r2SCAN meta-GGA run on Y8RhPt5 in I-4 finished: states at the Fermi level per eV per atom of its element (Y 4d) = 0.57, states at the Fermi level per eV per atom of its element (Rh 4d) = 0.19, states at the Fermi level per eV per atom of its element (Pt 5d) = 0.11
r2SCAN meta-GGA run on La8PdSn2 in C2/m finished: states at the Fermi level per eV per atom of its element (La 5d) = 0.95, states at the Fermi level per eV per atom of its element (La 4f) = 0.097, states at the Fermi level per eV per atom of its element (Pd 4d) = 0.19, states at the Fermi level per eV per atom of its element (Sn 5s) = 0.022, states at the Fermi level per eV per atom of its element (Sn 5p) = 0.19